Crystal; Space group; System; experimental value; Theory; Remark; Result
Mg10GeBi; C2; -; -; GGA-PBE; -; atomic volume 22.9 A^3/atom
Ag2CuAl; Pmm2; -; -; PET-MAD-S 1.6 (machine-learned potential); without LO-TO splitting; highest-frequency Γ mode without LO–TO splitting 265 cm^-1
magnesium selenate; Cmcm; -1.5% (001) biaxial strain; -; GGA-PBE; -; "distance from magnesium to the furthest atom in its first coordination sphere 2.170 Å; strain perpendicular to the (001) plane 1.159 %"
SiSn; Fm-3m; -; -; GFN1-xTB (tight binding); -; energy relative to the P3̄m1 phase -88.53 meV/atom
ordered W₀.₅Mo₀.₅N; Pmm2; -; -; revTPSS; -; ΔE_f -0.25 eV per atom
ordered Ta₀.₅Nb₀.₅O₂; P4̄2₁m; [001]–[100] shear strain: +0.75%; -; MACE-MPA-0 (machine-learned potential); -; "strain energy E_s 0.149 meV/atom; shear stress σ_s 0.519 GPa"
rhombohedral barium titanate; -; -2.4% (0001) biaxial strain; unstrained BaTiO3 (perovskite, P4mm): band gap = 3.3 eV (approximate); r2SCANh; -; calculated band gap E_g 3.56 eV
TiPt2NiSi4; Pm; -; -; PET-OMat-S (machine-learned potential); -; ΔE_f -0.54 eV per atom